Simulation summary

Formula  Space group  Case  Method  Remark  Workfunction [eV]
intermetallic IrPt3(1 0 0) surface  No. 129  film 4.1 angstroms in thickness  HSEsol  -  5.16
CoPd4Al5  P4/mmm  (110) surface, 6.3 Å film  HISS  doubtful  4.90